Calculated properties

| compound | space group | case | functional | remark | work function [eV] |
|---|---|---|---|---|---|
| NiSe | P4/nmm | sheet, 1 layer | LDA | doubtful | 4.88 |
| PtAu(10-10) slab | R-3m | d_slab = 5.7 Å | PBE | - | 5.42 |
| VCrBr6 | - | sheet | PBE | - | 5.54 |
| TiMoN2 | - | (10-10)-oriented slab, ca. 7 Å thick | PBE | - | 4.23 |
| ThBiSe(001) slab | P4/nmm | d_slab = 8.7 Å | PBEsol | - | 3.28 |
| Ta2WSi6 | C222 | (001) surface, 19.6 Å film | PBEsol | - | 4.11 |
| GeBiSbTe4 | R3m | 2D sheet, 2-layer | rev-vdW-DF2 | doubtful | 5.36 |
| Pt2GeSi | Pmn21 | (100) surface, 5.4 Å film | PBEsol | - | 4.85 |
| CoPtAl2(110) slab | P4/mmm | d_slab = 4.2 Å | r²SCAN | doubtful | 4.97 |
| MgCdZn2O4 | Amm2 | (010) surface, 7.9 Å film | LDA | - | 5.79 |
| TiVSi4(010) slab | Amm2 | d_slab = 3.5 Å | PBEsol | - | 4.57 |
| 1T-Nb2CS2 | P-3m1 | sheet, 2 layers | LDA | - | 5.79 |